DFT results

hexagonal CuFeSc2O5 [P63/mmc] by r²SCAN+U -> mass density 4.45 g/cm³, ΔE vs. competing phases 28 meV/atom
NaReSiO6 [P-1] by r2SCAN meta-GGA -> mass density 4.16 g/cm³, ΔE vs. competing phases 45 meV/atom, cohesive energy 5.65 eV atom⁻¹
orthorhombic Ti3NbGe2 [Pmm2] by r2SCAN meta-GGA -> mass density 6.47 g/cm³, ΔE vs. competing phases -6 meV/atom, cohesive energy 5.37 eV atom⁻¹, density of states at the Fermi level 0.31 per eV per atom
tetragonal Sc4C3 [I4/mmm] by r2SCAN meta-GGA -> mass density 3.49 g/cm³, ΔE vs. competing phases 154 meV/atom, cohesive energy 6.05 eV atom⁻¹, density of states at the Fermi level 0.39 per eV per atom